Simulation summary

Within r²SCAN, Ru at the Σ11 (113)[1-10] symmetric tilt grain boundary in fcc Ir (one solute atom per 0.86 nm²) (remark: this method missed its lab check) is found to have a solute segregation energy to the lowest-energy site from a substitutional site in bulk Ir (negative if bound) of -0.01 eV.
Within RPBE, Si at the Ir(111)/TiN(111) coincidence interface with N-terminated TiN (one solute atom per 1.02 nm², matched at 16:13 surface cells, rotated by 13.9°, TiN strained by 0.8% and 0.8%) (remark: not checked against measurements; an idealized interface, with no sites tried inside the TiN) is found to have a solute segregation energy to the lowest-energy site from a substitutional site in bulk Ir (negative if bound) of -1.37 eV.
Mn at the Ir(111)/α-quartz SiO2(0001) coincidence interface with O-terminated SiO2 (one solute atom per 0.83 nm², matched at 13:4 surface cells, rotated by 13.9°, SiO2 strained by -0.4% and -0.4%) was studied in GGA-PBEsol (remark: not checked against measurements; an idealized interface, with no sites tried inside the SiO2; the partner has distorted; a lower, rearranged form isn't counted), where its solute segregation energy to the lowest-energy site from a substitutional site in bulk Ir (negative if bound) equals -0.95 eV.
Th at the Ir(111)/TaN(0001) coincidence interface with N-terminated WC-type TaN (one solute atom per 1.02 nm², matched at 16:13 surface cells, rotated by 13.9°, TaN strained by 2.7% and 2.7%) was studied in r²SCAN (remark: not checked against measurements; an idealized interface, with no sites tried inside the TaN), where its solute segregation energy to the lowest-energy site from a substitutional site in bulk Ir (negative if bound) equals -5.22 eV.